{"compound": "electron-attachment-induced fragmentation of vapor-phase ClF5 into ClF4⁻ and neutral F", "method": "r2SCAN-D4//ωB97X-D3(BJ)", "remark": "not checked against measurements", "0 K thermochemical threshold energy [eV]": -3.38}
{"compound": "neutral H atom interacting with a neutral Ir atom in vacuum", "system": "lowest-lying state found, unrestricted orbitals", "method": "scalar-relativistic r2SCAN", "mean-square total spin ⟨S²⟩ at a distance of 0.07 Å": 2.00, "mean-square total spin ⟨S²⟩ at a distance of 0.1 Å": 2.00, "mean-square total spin ⟨S²⟩ at a distance of 0.125 Å": 2.00, "mean-square total spin ⟨S²⟩ at a distance of 0.15 Å": 2.00, "mean-square total spin ⟨S²⟩ at a distance of 0.2 Å": 2.00, "mean-square total spin ⟨S²⟩ at a distance of 0.25 Å": 2.00}
{"compound": "electron-attachment-induced fragmentation of vapor-phase InCl2(NH2) into InCl(NH2)⁻ and neutral Cl", "method": "r2SCAN-D4//ωB97X-D3(BJ)", "remark": "not checked against measurements", "0 K thermochemical threshold energy [eV]": 1.31}
{"compound": "Rh80Al20 in amorphous form", "system": "quenched from the liquid, stationary atoms", "method": "r2SCAN + Kubo-Greenwood on PBEsol geometries", "remark": "this method missed its lab check on glasses; one sample is partly crystalline; a learned potential made the glass", "ρ_0 [μΩ-cm]": 95.9}